We ran r2SCAN+U+rVV10 on monoclinic Pu2VCl8 [C2/m] and found that its M_tot (monolayer) is 13 μB per formula unit, its overall nucleus-to-nucleus thickness of the 2D sheet is 4.19 Å, its interlayer spacing in the crystal is 6.09 Å and its nearest atom-pair distance across the interlayer gap is 3.53 Å.
We ran r2SCAN+U+rVV10 on rhombohedral ferric chloride [R-3] and found that its M_tot (monolayer) is 5 μB per formula unit, its overall nucleus-to-nucleus thickness of the 2D sheet is 2.74 Å, its layer strain upon isolation from the bulk is 0.2 %, its interlayer spacing in the crystal is 5.78 Å and its nearest atom-pair distance across the interlayer gap is 3.63 Å.